Computed values

- amorphous InGaZnO4, O atom (neighbours Ga at 1.89 Å (which has 4 O), Zn at 1.98 Å (4 O), Zn at 2.07 Å (4 O), In at 2.24 Å (5 O); 3.23 Å from the defect) at an O vacancy (charge +2; the missing O was bonded to 1 In, 1 Ga and 1 Zn; nearest metals Zn at 2.0 Å, Ga at 2.3 Å, In at 2.5 Å, Ga at 3.1 Å and Ga at 3.3 Å): HSE06 on r2SCAN geometries (remark: such values missed their lab check; a learned potential made the glass) quadrupole coupling C_Q of ¹⁷O -1.94 MHz, field-gradient asymmetry η 0.46